DFT results

With vdW-DF2, we obtain for Hf3Sn2SSe9 [P3m1] a direction-averaged hole mass m_h (harmonic mean) of 0.344 m0.
With BEEF-vdW, we obtain for Cr8Al3C [P422] a DOS near E_F (about ±0.4 eV) of 0.989 states/eV per atom.
Calculations on Lu2HfN3 [P-3m1] (on the lattice of Y2HfN3) with r2SCAN meta-GGA yield a lowest zone-center optical phonon frequency (negative if imaginary) of 84.92 1/cm.
Calculations on La2Co8AlGa [Immm] with optB88-vdW yield a magnetization M of 0.7 Bohr magnetons per atom.